Q: What does r2SCAN+rVV10 give for the band of the Si-O stretch of OH bonded to Si (mixed with the bend of OH bonded to Si; motion of the slab's own bonds; the 3rd highest in wavenumber of 3 such; one mode per cell) at the reacting site after the step O-HfBr3* + H → O-HfBr2* + HBr (earlier: HfBr4 binds at O-H and loses Br as HBr) on low-cristobalite SiO₂(101) (single-silanol coverage: 4.9 nm⁻²) (1.6 nm² per periodic cell) (remark: the product may have lower forms; less sure, as it couples to atoms that were held)?
A: The contribution of the assigned motion to the band is 51 %.

Q: What does r2SCAN+rVV10 give for the band of the skeletal bend at C bonded to three C and N (mixed with the rock of CH3 bonded to C; the 2nd highest in wavenumber of 3 such; one mode per cell) at the reacting site before the step O-SiH2(NHtBu)* + H2O → O-SiH2(OH)* + tBuNH2 (earlier: SiH2(NHtBu)2 binds at O-H and loses NHtBu as tBuNH2) on a-InGaZnO₄ surface at a coverage of 6.9 OH/nm² (1.2 nm² per periodic cell) (remark: one small patch, and a learned potential made the glass)?
A: The contribution of the assigned motion to the band is 46 %.

Q: What does r2SCAN+rVV10 give for the band of the skeletal bend at C bonded to Al and O (mixed with the skeletal bend at Al bonded to 9 Al and C; one mode per cell) at the reacting site after the step Ru(dmbd)(CO)3 → Ru(dmbd)(CO)2* + CO* (dmbd = 2,3-dimethylbutadiene) on uncovered (111) face of aluminum (1.1 nm² per periodic cell) (remark: the product may have lower forms)?
A: The contribution of the assigned motion to the band is 66 %.

Task: estimate the r2SCAN+rVV10 result for the band of the torsion of CH3 bonded to N (4 modes per cell) at the reacting site after the step Hf(NEtMe)4 → Hf(NEtMe)3* + NEtMe* on unpassivated Ge(100) reconstructed into asymmetric dimers with p(2×2) periodicity (1.3 nm² per periodic cell) (remark: the product may have lower forms).
Answer: contribution of the assigned motion to the band 38 %

Task: estimate the r2SCAN+rVV10 result for the band of the bend of OH bonded to two Al (mixed with the rock of CH3 bonded to Si; the lower in wavenumber of 2 such; 6 modes per cell) at the reacting site before the step O-SiMe3* + TiCl4 → O-TiCl3* + SiMe3Cl (earlier: SiMe3(NMe2) binds at O-H and loses NMe2 as HNMe2) on hydroxylated α-Al2O3(0001), with 15.3 bridging OH per nm² (1.4 nm² cell).
Answer: contribution of the assigned motion to the band 67 %

Task: estimate the r2SCAN+rVV10 result for the band of the rock of CH3 bonded to N (mixed with the antisymmetric deformation of CH3 bonded to N; the highest in wavenumber of 3 such; one mode per cell) at the reacting site after the step SiMe3(NMe2) → SiMe3* + NMe2* on bare β-Si3N4(0001) (1.5 nm² cell) (remark: the product may have lower forms).
Answer: contribution of the assigned motion to the band 47 %

Q: What does r2SCAN+rVV10 give for the band of the antisymmetric Ti-N stretch of N bonded to Mo and three Ti (mixed with the antisymmetric Ti-N stretch of NH bonded to three Ti; Mo-Cl stretch of Cl bonded to Mo; one mode per cell) at the reacting site after the step N-H* + MoO2Cl2 → N-MoO2Cl* + HCl on TiN(111) terminated by a full monolayer of NH on the next-layer N sites (0.9 nm² per periodic cell) (remark: an idealized termination; the product may have lower forms; less sure, as it couples to atoms that were held)?
A: The contribution of the assigned motion to the band is 37 %.

Q: What does r2SCAN+rVV10 give for the band of the antisymmetric Hf-Cl stretch of Cl bonded to Hf (mixed with the antisymmetric In-O stretch of O bonded to Hf and three In; the higher in wavenumber of 2 such; one mode per cell) at the reacting site after the step O-H* + HfCl4 → O-HfCl3* + HCl on hydroxylated (111) surface of bixbyite In₂O₃ with a bridging OH density of 3.4 nm⁻² (1.8 nm² per periodic cell) (remark: the product may have lower forms; less sure, as it couples to atoms that were held)?
A: The contribution of the assigned motion to the band is 45 %.

Task: estimate the r2SCAN+rVV10 result for the band of the wag of CH2 bonded to two C (one mode per cell) at the reacting site after the step O-H* + Si(nPr)Cl3 → O-Si(nPr)Cl2* + HCl on hydroxylated (1̄11) surface of monoclinic HfO₂ with 2.3 terminal OH/nm² and 2.3 bridging OH/nm² (1.3 nm² per periodic cell) (remark: the product may have lower forms).
Answer: contribution of the assigned motion to the band 66 %